titanium disulphide (TiS2) in P-3m1 | r²SCAN | calculated smallest direct gap: 0.64 eV